## CdMgAl2Ga2O8 (Imm2)
DFT-PBEsol results
energy of mixing from CdMgGa4O8 and CdMgAl4O8 in the F-43m structure: 4.777 meV/atom

## Hf2TeSe3 (P-3m1)
rev-vdW-DF2 results
density of states within about 0.4 eV of the Fermi level: 0.131 states/eV per atom

## TiCo6Ge6 (P6/mmm, #191)
DFT-r2SCAN results
remark: doubtful: it includes the strain energy of another functional's geometry
formation energy: -0.15 eV/atom

## rock-salt ZrC, Y on the Zr site, 1/16 substitution
DFT-PBEsol results
substitution energy: 1.79 eV

## Co3NiSi8 (I4/mmm, #139), neutral Ni self-interstitial, 24-atom supercell, elemental reference states
DFT (LDA) results
formation energy: -0.01 eV

## Si3H, Sb on the Si site (site 2 of 3) in a sheet, 1/24 substitution
DFT-PBEsol results
lattice constant a: 3.883 Å
height between the outermost atoms: 10.06 Å
mean distance from the doped site to its 4 nearest neighbours: 2.555 Å
change in area per atom: 2.204 %

## lautite (CuAsS) (Pnma, #62), (100) surface, slab thickness = 11.4 Å
DFT-PBEsol results
theoretical band gap: 0.20 eV

## A15 V3Al, Si on the Al site, 1/8 substitution
r2SCAN+rVV10 results
net spin moment of the cell: 12.76 μB
largest spin moment on one atom: 0.515 μB

## NiAl3 (R-3m, #166), (11-20) surface, slab thickness = 7.0 Å
DFT-PBEsol results
work function: 4.27 eV

## ordered Sn1.5GeSi0.5N4 (Pm, #6), neutral N vacancy (site 2 of 8), 28-atom supercell, elemental reference states
PET-OMat-S (machine-learned potential) results
formation energy: 0.84 eV

## Al2NP (P3m1), (11-20) surface, 5.2 Å film
DFT-HSE06 results
ionization energy: 5.91 eV

## CoFe (Cmmm, #65), (100) surface, slab thickness = 8.3 Å
DFT-PBEsol results
density of states within about 0.2 eV of the Fermi level: 1.036 states/eV per atom
spin polarisation near the Fermi level: -70.31 %
largest spin moment on one atom: 2.861 μB

## ordered In0.5Al0.5As (P-3m1, #164), (10-10) surface, slab thickness = 13.3 Å
PBEsol+D3(BJ) results
remark: doubtful: it includes the strain energy of another functional's geometry
surface energy: 1.11 J/m2

## ordered PdGe0.5Si0.5 (Pmn2_1, #31), (100) surface, slab thickness = 7.0 Å
DFT-PBEsol results
work function: 4.63 eV

## Ga3PAsSb (P3m1, #156), neutral Ga vacancy (next to 1 As and 3 Sb), 24-atom host supercell
DFT (LDA) results
mean outward shift of the defect site's first shell of neighbours: -0.366 Å
largest shift of a host atom: 0.396 Å

## Hf2ZrSe6 (C2/m), sheet, 1 layer
HSE06@PBE results
theoretical band gap: 1.25 eV